An O atom (bonded to 2 In and 1 Ga; 3.92 Å from the defect) at interstitial H (charge +1; as a hydroxyl; nearest metals In at 2.5 Å, Ga at 2.7 Å, In at 2.7 Å, In at 2.8 Å and Ga at 2.9 Å) in amorphous In-Ga oxide (In:Ga = 1:1) was studied in HSE06 on r²SCAN geometries (remark: such values missed their lab check; a learned potential made the glass), where its ¹⁷O quadrupolar coupling constant C_Q equals 5.30 MHz.
Within TASK, interstitial H near the interface of Hf0.5Zr0.5O2/SiO2 on Si(001) (0.7 Å into the amorphous SiO2 from interface 2, the first interface of SiO2 with Hf0.5Zr0.5O2, bonded to 1 O at charge +1, bonded to 1 Hf + 1 Zr at charge -1) (remark: one site in one model; the H stays a proton, with its electrons on the stack's own atoms; its depth differs with its charge; the same calculation in HSE06 missed its lab check) is found to have an effective electron correlation energy, U_eff, of the defect in charge state 0 of -2.76 eV.
Within HSE06 ΔSCF on r²SCAN geometries, a Cl-for-Se substitution in zinc-blende ZnSe [F-43m] (charge +1, atom: Se with 4 Zn at 2.41 to 2.48 Å, 4.0 Å from the defect) (remark: such values missed their lab check, which had only other elements) is found to have a Se 3d binding energy shift with respect to the pristine bulk of 0.41 eV.
Within TASK on r²SCAN geometries, Nb-substituted cubic SrTiO<sub>3</sub> (Pm-3m) ([Nb] = 2.1×10²¹ cm⁻³, 12.5% of Ti sites) (periodic neutral impurities, r2SCAN lattice of the undoped host, spin-orbit coupling neglected) (remark: not checked against measurements; forms that distort the whole host were lower) is found to have an E<sub>F</sub> relative to the CB edge (undoped host, rigid bands, equal number of added electrons) of 0.203 eV and a DOS(E<sub>F</sub>) of the pristine host under equivalent rigid-band electron doping of 1.7e+22 per eV per cm³.